Calculated properties

We ran RPBE on rescaled PBEsol geometries on the crystal surface cut parallel to the (5 -1 1) plane of copper (Cu) (No. 225) (non-reconstructed, misoriented from the (100) plane) (remark: not checked against measurements) and found that its work function Φ is 4.26 eV. When a (010) slab of titanium disilicide (TiSi₂) (No. 70) (outer planes as cut: Si/Si/Ti/Si at depths of 0.0/0.6/1.4/2.1 Å, axes: 4.8 × 8.3 × 8.5 Å) is calculated with r2SCAN+rVV10//rev-vdW-DF2 (remark: not checked against measurements), the work function Φ is 4.47 eV. Experiment gives TiSi2 (Fddd) a work function of 3.95 eV. When a (001) slab of tungsten disilicide (WSi₂) (No. 139) (outer planes as cut: Si/Si/W/Si at depths of 0.0/1.3/2.6/3.9 Å, axes: 3.2 × 3.2 × 7.9 Å) is calculated with RPBE//rev-vdW-DF2 (remark: not checked against measurements), the work function Φ is 5.08 eV. Experiment gives WSi2 (I4/mmm) a work function of 4.7 eV (approximate mid-value of reported values). We ran RPBE//rev-vdW-DF2 on the (210) surface of NiSi2 (Fm-3m) (outer planes as cut: Si2/Ni/Si2/Ni at depths of 0.0/0.6/1.2/1.8 Å) (remark: not checked against measurements) and found that its work function Φ is 4.68 eV. When NiSi2 (Fm-3m) is measured, the work function is 5.03 eV. We ran optB88-vdW//rev-vdW-DF2 on a (10-12) slab of vanadium disilicide (VSi₂) (No. 180) (outer planes as cut: VSi/Si/Si2/Si at depths of 0.0/0.4/0.8/1.3 Å) (remark: not checked against measurements) and found that its work function Φ is 4.61 eV. In the lab, VSi2 (P6222) shows a work function of 3.2 eV (298 K). We ran LDA on rescaled PBEsol geometries on a (430) slab of ruthenium aluminide (RuAl) (No. 221) (miscut from (110), not reconstructed, second most favorable edge in PBEsol at the middle of the chemical potential range, most undercoordinated atom Ru with 8 neighbors, 0.5 Al atoms per period short of the bulk-plus-terrace count) (remark: not checked against measurements) and found that its work function Φ is 4.88 eV. When a (201) slab of rhodium silicide (RhSi) (No. 62) (outer planes as cut: Si/Si/Rh/RhSi at depths of 0.0/0.4/0.7/1.0 Å, axes: 5.6 × 3.1 × 6.4 Å) is calculated with r2SCAN+rVV10//rev-vdW-DF2 (remark: not checked against measurements), the work function Φ is 4.95 eV. We ran r2SCAN+rVV10//rev-vdW-DF2 on a (101) slab of vanadium trialuminide (VAl₃) (No. 139) (outer planes as cut: V/Al/Al/Al at depths of 0.0/0.9/1.7/2.6 Å, axes: 3.8 × 3.8 × 8.3 Å) (remark: not checked against measurements) and found that its work function Φ is 3.74 eV.